Calculated properties

| formula | symmetry | system | functional | result |
|---|---|---|---|---|
| monoclinic Zr4BN2 | C2/m | (101) surface plane | r²SCAN | workfunction 3.4 eV |
| orthorhombic TbBiSe3 | Pnma | - | r2SCAN+rVV10 | calculated density 7.65 g/cm^3; signed distance to the hull of all other phases (positive above) 53 meV atom⁻¹ |